[BEEF-vdW on rev-vdW-DF2 geometries] (111)-oriented germanium passivated with one hydrogen atom on each topmost atom, ordered monolayer of the alkyne C10H18 (Ge-H* + R-C≡CH → Ge-CH=CHR*, R = octyl), grafting density 3.61 molecules/nm², 1 per simulation cell (remark: this kind of calculation missed its lab check; such changes were mostly too negative): change in work function on coating (the step in the vacuum level, with no band bending) = -0.88 eV
[r2SCAN+rVV10] Hf2Si2O5N2 in the amorphous state, reaction Si-O + HCl → Si-Cl + H-O of one molecule with one Si-O bond, attack at the Si of one SiO3N1 unit, 1.61 Å bond picked for low saddle-point energy, leaving O shared by 2 Si with a bridging angle of 176° (remark: this method missed its lab check on reaction energies; a learned potential made the glass; the search is unsure in glasses with a metal; the attacked bond doesn't fully break): free energy of reaction (each gas at 1 bar, 25 °C) = 0.84 eV, free energy of reaction (each gas at 1 bar, 400 °C) = 1.45 eV, free energy of reaction (each gas at 1 bar, 900 °C) = 2.24 eV
[ωB97X-D3(BJ)] Nb(CH3)2Cl3···Al(CH3)2Cl product complex formed by gas-phase ligand exchange between Nb(CH3)Cl4 and Al(CH3)3, spin multiplicity 1: Nb-Cl distance (bond that the reaction breaks) = 2.60 Å, Nb-Cl Mayer bond order (bond that the reaction breaks) = 0.59, Al-C distance (bond that the reaction breaks) = 3.51 Å, Al-C Mayer bond order (bond that the reaction breaks) = 0.00, Nb-C distance (bond that the reaction forms) = 2.13 Å, Nb-C Mayer bond order (bond that the reaction forms) = 1.17
[r²SCAN] tetragonal copper dialuminide (I4/mcm), freestanding 3.11-nm-thick (110)-oriented thin film, 29 atomic layers, Al termination on both faces, as-cut d12 = 1.35 Å to the subsurface Al layer, ordered O overlayer on the top face, coverage 4.9 atoms nm⁻²: relaxed interlayer spacing (layers 1 and 2 from the top) = 1.544 Å, relaxed interlayer spacing (layers 2 and 3 from the top) = 0.754 Å, relaxed interlayer spacing (layers 3 and 4 from the top) = 0.890 Å
[PBEsol] α-cristobalite SiO2(101) with a single-silanol density of 4.9 nm⁻², band of the rock of CH3 bonded to C (mixed with the C-C stretch of CH3 bonded to C; the 3rd highest in wavenumber of 5 such; 4 modes per cell) at the reacting site after the step O-SiMe3* + [AlMe2(OiPr)]2 → O-Al2Me3(OiPr)2* + SiMe4 (earlier: SiMe3(NMe2) binds at O-H and loses NMe2 as HNMe2), simulation cell of 1.6 nm² (remark: such values missed their lab check in r2SCAN+rVV10; the product may have lower forms): harmonic wavenumber (intensity-weighted mean) = 898 cm-1
[TASK on r2SCAN geometries] wurtzite CdS (P6₃mc) in which Ga replaces 6.25% of the Cd atoms, a dopant density of 1.2×10²¹ cm⁻³, ordered neutral dopants, r2SCAN+rVV10 lattice parameters of the pristine host, spin-orbit coupling neglected (remark: the same calculation in HSE06 missed its lab check): optical effective mass along c (undoped host with as many electrons in rigid bands) = 0.495 m_e, optical effective mass perpendicular to c (undoped host with as many electrons in rigid bands) = 0.549 m_e
[r2SCAN+rVV10 on r2SCAN geometries] cubic iridium (Fm-3m), cleavage along a (111) plane doped with Ta at Ir sites, 3.91 Ta atoms/nm² (1 per 4 primitive surface cells), charge-neutral supercell, cleaved between atomic layers 2.22 Å apart (remark: not checked against measurements): relaxed work of separation (both faces together) = 6.10 J/m²
[r²SCAN] molybdenum (Im-3m), ordered alloy with Zn substituting for 1 of 16 Mo atoms, neutral Mo15Zn supercell, space group Pm-3m, uniaxial tension along [100], transverse stresses relaxed: volume change (at 1% tensile strain) = 0.4 %, volume change (at 2.5% tensile strain) = 1.1 %, volume change (at 5% tensile strain) = 2.1 %, volume change (at 7.5% tensile strain) = 3.1 %, volume change (at 10% tensile strain) = 4.0 %, volume change (at 12.5% tensile strain) = 4.5 %
[r2SCAN on r2SCAN+rVV10 geometries] O-terminated TiN(111) (1 ML of O on the sites of the next N layer, with H on one third of the O atoms), N atom (in C8H27HfN4; bonded to H, 2 C and Hf; donating an H bond to O; one of 3 alike) of reacted Hf(NMe2)4 (turned into C8H27HfN4 (with H3 from the slab, on O)), surface concentration Γ = 0.62 nm⁻² (remark: an idealized termination; other products may be lower): Bader charge of N (ground state) = -1.29 e, range of the initial-state N 1s shifts over the like atoms (highest less lowest) = 0.07 eV
[PBEsol] single In atom adsorbed on W(110) precovered with a (2×1) half monolayer of O in threefold hollows, unreacted with the surface (remark: the same calculation in r2SCAN+rVV10 missed its lab check): binding energy against the free atom (positive if bound) = 2.74 eV
[r2SCAN+rVV10] rocksalt lead selenide, interstitial chromium atom (Cr_i): Bader charge of the Cr atom (defect charge +2) = 1.00 e, Bader charge of the Cr atom (defect charge +1) = 0.85 e
[r²SCAN] h-boron nitride (P63/mmc), nitrogen vacancy adjacent to magnesium substituting for boron (V_N–Mg_B), at the experimental lattice parameters, charge state -2 (remark: the vacancy's electrons may be shared out unevenly): Bader charge of B (mean over 2 atoms 1.7 Å from the defect's centre) = 0.95 e, Bader charge of N (mean over 2 atoms 2.2 Å from the defect's centre) = -2.20 e, Bader charge of N (mean over 2 atoms 2.5 Å from the defect's centre) = -2.19 e, Bader charge of B (mean over 2 atoms 2.7 Å from the defect's centre) = 2.20 e, Bader charge of B (one atom 2.8 Å from the defect's centre) = 2.11 e, Bader charge of N (one atom 2.9 Å from the defect's centre) = -2.30 e
[ωB97M-V/SMD//B3LYP-D4] Si-N cleavage by aqueous HO2⁻ (O-O bond preserved) in a Si(CH3)(NH2)2-NHSiH3 cluster representing SiCN, 3 extra explicit H2O, [etchant] = 1 M, associative pathway (remark: this method missed its lab check; in ωB97M-V/SMD it lies below a neighboring minimum, so is no barrier from that side): Gibbs energy of the third transition state relative to the separated reactants (Si-N breaks, 25 °C) = 60.8 kJ/mol
[PBEsol on r2SCAN geometries] TiN(111)–orthorhombic Hf0.5Zr0.5O2–TiN(111) sandwich structure with its oxygen content raised by 5.6 atoms/nm², Si on Hf's site (2.0 Å into the orthorhombic Hf0.5Zr0.5O2 from the electrode's outer plane that the polarization points towards; nearest its centre are Si at 0.0 Å, O at 1.7 Å and O at 1.8 Å) in a stack (remark: atoms' shifts narrowly missed their lab check; one small model of the interface; the oxide has a head-to-head domain wall; includes a wider rearrangement of the stack; atoms move off their sites): initial-state O 1s binding-energy shift caused by the defect (one atom 1.7 Å from the defect's centre) = -0.40 eV, initial-state O 1s binding-energy shift caused by the defect (one atom 1.8 Å from the defect's centre) = 0.15 eV, initial-state Ti 2p binding-energy shift caused by the defect (one atom 2.5 Å from the defect's centre, the lower in value of 2 sorts there) = -0.69 eV, initial-state Ti 2p binding-energy shift caused by the defect (one atom 2.5 Å from the defect's centre, the higher in value of 2 sorts there) = -0.10 eV, initial-state Hf 4f binding-energy shift caused by the defect (one atom 2.8 Å from the defect's centre) = -0.37 eV, initial-state Ti 2p binding-energy shift caused by the defect (one atom 2.9 Å from the defect's centre) = -0.22 eV
[HSE06] B-Nb2O5 (C2/c), interstitial Ar (remark: the guest may have taken a host atom's site): distance from the Ar atom to its nearest neighbour, O (charge +3) = 2.58 Å
[r2SCAN+rVV10] hydroxylated monoclinic HfO2(001), with 7.6 bridging OH per nm², reaction O-H* + SiH(NMe2)3 → O-SiH(NMe2)2* + HNMe2 (first ligand exchange), 1.06 nm² cell: highest occupied level of the slab (after the step, with any gaseous product gone, relative to vacuum) = -5.43 eV, lowest unoccupied level of the slab (after the step, with any gaseous product gone, relative to vacuum) = -1.58 eV, change in the cell's outward dipole (after the step, with any gaseous product gone, from the surface before the step) = 0.43 e Å